| formula | space group | method | absorptive part of the interband relative permittivity at 3 eV | absorptive part of the interband relative permittivity at 5 eV |
|---|---|---|---|---|
| Pd<sub>2</sub>CuAl<sub>3</sub> | P4/mmm, no. 123 | DFT-r2SCAN | 12 | 5.6 |